Simulation summary

We ran DFT (r2SCAN) on an O atom (bonded to 1 In, 1 Ga and 1 Zn; 3.47 Å from the defect) at an O vacancy holding one H (charge -1; as H on metal; the missing O was bonded to 2 In and 2 Zn; nearest metals In at 2.0 Å, Zn at 2.0 Å, In at 2.5 Å, Zn at 2.8 Å and Ga at 3.6 Å) in amorphous InGaZnO4 (remark: not checked against measurements; a learned potential made the glass; it may ionize in a larger cell; metals trap two of the electrons, and in HSE06 such forms are almost never as stable as charge +1; without the cell's charged background, about 0.2 eV higher per unit of positive charge; with the core hole its sign may differ) and found that its O 1s binding energy shift in the initial-state approximation, relative to the O mean in the pristine film is -0.14 eV and its change in the atom's initial-state O 1s binding energy on introducing the defect is 0.10 eV.